Formula, Symmetry, System, Theory, Remark, Result
the gas-phase dissociation BMe2(NHMe)⁺ → BMe2 + NHMe⁺ (rearranged), -, -, ωB97M-V//ωB97X-D3(BJ), not checked against measurements, dissociation energy D_0 2.60 eV
substitutional defect As_Te in an unsupported 2H-MoTe2 sheet one monolayer thick, -, -, HSE, such values missed their lab check, (0/1+) defect level above the top of the valence band -0.07 eV; (0/1+) defect level below the bottom of the conduction band 1.64 eV; CTL (+1/0) w.r.t. vacuum -5.28 eV; (1-/0) defect level above the top of the valence band 0.46 eV; (1-/0) defect level below the bottom of the conduction band 1.11 eV; CTL (0/-1) w.r.t. vacuum -4.75 eV
the gas-phase dissociative ionization e⁻ + MoCpH2 → MoH2 + Cp⁺ + 2 e⁻, -, -, B2GP-PLYP-D3(BJ)//ωB97X-D3(BJ), not checked against measurements, 0 K thermochemical threshold energy 11.83 eV
m-O2Zr, -, "H in an interstitial position neighboring a Mg dopant on a Zr site (H(i)–Mg(Zr)), in its lowest form at each charge", HSE, the pair may not be bound; not checked against measurements, "CTL (-1/-3) referenced to the valence band edge, cell volume changed hydrostatically by -1.5% 4.662 eV; CTL (-1/-3) referenced to the valence band edge, cell volume changed hydrostatically by +1.5% 4.577 eV; Fermi level above EV at which the stable charge state changes between -1 and -3, with +2% biaxial strain in the (001) plane 4.479 eV; (-1/-3) charge transition level above the VBM at -1% strain under uniaxial stress along [100] 4.663 eV; (-1/-3) charge transition level above the VBM at +1% strain under uniaxial stress along [100] 4.558 eV"
substitutional defect Pt_W in an unsupported 2H-WSe2 sheet one monolayer thick, -, -, r2SCAN+rVV10, such values missed their lab check, (2-/1-) defect level above the top of the valence band 2.07 eV; (2-/1-) defect level below the bottom of the conduction band -0.37 eV; CTL (-1/-2) w.r.t. vacuum -3.27 eV
Nb, "Im-3m, cubic", "vacancy-mediated Co diffusion, on Nb's site, paired with a vacancy of Nb", r²SCAN, -, Bader charge on Co in the most stable configuration -1.02 e; Co magnetic moment in the lowest-energy configuration 1.39 μ_B; ΔV_rel (ground state) -15.7 Å3; shortest Co–Nb interatomic distance in the most stable configuration 2.76 Å
underdense amorphous InGaZnO4 of density 5.53 g/cm³, -, "O atom (bonded to 1 In and 2 Ga; 3.79 Å from the defect) at interstitial H (charge -1; as a hydroxyl; nearest metals Ga at 2.4 Å, Zn at 2.5 Å, In at 3.1 Å, Ga at 3.4 Å and Zn at 3.6 Å)", r²SCAN, "not checked against measurements; a learned potential made the glass; metals trap two of the electrons, and in HSE06 such forms are almost never as stable as charge +1; includes a lasting rearrangement of the glass; without the cell's charged background, about 0.2 eV higher per unit of positive charge; with the core hole its sign may differ", "initial-state oxygen 1s core-electron binding energy minus its mean value in the film without defects 0.08 eV; O 1s BE shift (initial state only, same atom, defective minus pristine) 0.01 eV"
aqueous Si-Si cleavage reaction between HCl and the Si(SiH3)(OH)2-SiH3 cluster model of silicon, -, "3 further explicit waters, etchant at 1 mol/L, its parts already together, direct path with no adduct", ωB97M-V/C-PCM//B3LYP-D4, this method missed its lab check, "ΔGRC relative to isolated reactants (T = 25 °C) 12.6 kJ mol⁻¹; Gibbs energy of activation Δ‡G at 25 °C referenced to the separated reactants (Si–Cl bond making, Si–Si bond breaking, 3 hydrogen transfers) 112.9 kJ mol⁻¹; ΔGPC relative to isolated reactants (T = 25 °C) -80.7 kJ mol⁻¹"
CH2CCHCCH* + O* -> CHCCHCCH* + OH* on Mo (110), -, -, harmonic transition-state theory on rev-vdW-DF2, this method missed its lab check on barriers, base-10 logarithm of the per-site forward rate constant in s⁻¹ at 200 °C and unit coverages 0.7; base-10 logarithm of the per-site forward rate constant in s⁻¹ at 300 °C and unit coverages 2.9; base-10 logarithm of the per-site forward rate constant in s⁻¹ at 400 °C and unit coverages 4.4; base-10 logarithm of the per-site reverse rate constant in s⁻¹ at 300 °C and unit coverages 6.4
one Na atom on substrate-free monolayer 1H-MoS2 with an isolated O_S point defect in the top S sublayer, -, at the transition state for passing through, r2SCAN+rVV10, -, "z (mid-plane of the sheet = 0) -0.14 Å; Bader effective charge of Na, positive for electron loss 0.79 e; local magnetic moment on the Na atom from Hirshfeld partitioning 0.01 μ_B; total magnetisation 1 μ_B; closest Na–O distance 2.02 Å; closest Na–Mo distance 2.30 Å"
W_3 on TiN(111) with the next N plane completely substituted by F, -, "lowest form found, unreacted with the surface", r2SCAN+rVV10, this method missed its lab check; rests on an intact structure that is metastable against reacting with the surface; an idealized termination, "binding energy per atom relative to isolated adatoms (positive = bound) 2.87 eV; E_(N−1) + E1 − EN (adsorbed clusters and isolated adatom) 4.76 eV; E/atom above the bulk metal 5.26 eV; average binding energy per atom of the supported cluster, free-atom reference (positive = bound) 3.10 eV"
"amorphous Si30B8O72 (borosilicate glass, 4 B : 15 Si)", -, "reaction Si-O + H2O → Si-OH + H-O of one molecule with one Si-O bond, at one 1.62 Å bond picked as typical, with the attacked Si bonded to 4 O, and the leaving O to 2 Si at an angle of 136° to the bond", r2SCAN on r2SCAN+rVV10 geometries, "barely checked against measurements; the glass is a bond-switching model; probably about 0.2 eV too low, to judge by coupled cluster on molecules; the highest of 2 saddles", energy of the activated complex relative to the free gas and the bare glass 1.44 eV; ETS − E(lowest state of the molecule beside the bond) 1.34 eV